Formula & Case & Functional & Remark & ¹⁷O NMR quadrupolar coupling parameter C_Q [MHz] \\
\hline
InGaZnO$_4$ (amorphous, quench rate = 3 K/ps) & O atom (bonded to 1 In and 2 Ga; 2.97 Å from the defect) at interstitial H (charge -1; as a hydroxyl; nearest metals Ga at 2.4 Å, Ga at 2.4 Å, Zn at 2.5 Å, In at 3.1 Å and In at 3.2 Å) & HSE06 on r2SCAN geometries & such values missed their lab check; a learned potential made the glass; metals trap two of the electrons, and in HSE06 such forms are almost never as stable as charge +1; includes a lasting rearrangement of the glass & 6.28 \\